DFT results

According to r2SCAN+rVV10, Pmmn Cu3Sn(021) on F-43m SiC(110) has a shortest interfacial contact distance of 1.99 Å and an interfacial dipole energy of -0.619 eV.

At the r2SCAN+rVV10 level, Cmcm BaPd(010) on F-43m HfPdSn(100) shows a shortest interfacial contact distance of 2.68 Å and an interfacial dipole energy of -1.81 eV.

According to r2SCAN+rVV10, tetragonal MnAl(001) deposited on cubic ZnS(100), fit 2 has a shortest interfacial contact distance of 2.33 Å.

At the r2SCAN+rVV10 level, Fm-3m Pt(100) on Fm-3m RbI(100) shows a shortest interfacial contact distance of 2.70 Å and an interfacial dipole energy of 2.76 eV.

At the r2SCAN+rVV10 level, P63/mmc Ti2AlN(0001) on P-3m1 MgBr2(0001) shows a shortest interfacial contact distance of 3.26 Å and an interfacial dipole energy of 1.31 eV.

According to r2SCAN+rVV10, P63/mmc La(0001) on Fd-3m YNi2(111) has a shortest interfacial contact distance of 2.66 Å.

At the r2SCAN+rVV10 level, trigonal Ni2In3(0001) deposited on hexagonal BN(0001) shows a shortest interfacial contact distance of 3.39 Å and an interfacial dipole energy of 0.637 eV.

At the r2SCAN+rVV10 level, P63/mmc Ru(10-10) on C2/m SrBi2O4(100) shows a shortest interfacial contact distance of 2.21 Å and an interfacial dipole energy of 2.10 eV.

According to r2SCAN+rVV10, P63/mmc Tl(10-10) on P63mc GaN(11-20) has a shortest interfacial contact distance of 2.56 Å and an interfacial dipole energy of -0.921 eV.

At the r2SCAN+rVV10 level, cubic HfN(100) deposited on cubic Xe(100) shows a shortest interfacial contact distance of 3.48 Å and an interfacial dipole energy of 0.462 eV.

According to r2SCAN+rVV10, tetragonal CoPt(001) deposited on trigonal ZrS2(0001) has a shortest interfacial contact distance of 2.21 Å and an interfacial dipole energy of -0.838 eV.

At the r2SCAN+rVV10 level, orthorhombic IrGe(001) deposited on cubic CaO(100) shows a shortest interfacial contact distance of 1.92 Å and an interfacial dipole energy of 2.71 eV.